1. CoMoNbTi (Imm2, orthorhombic), (1 0 0) face, 11.1 Å film: LDA density of states within about 0.2 eV of the Fermi level 1.230 states/eV per atom
2. Nb<sub>6</sub>CN<sub>2</sub>, film with its surfaces parallel to the (10-10) planes, about 9 Å thick (on the ordered crystal's own axes): PBEsol density of states within about 0.2 eV of the Fermi level 0.688 states/eV per atom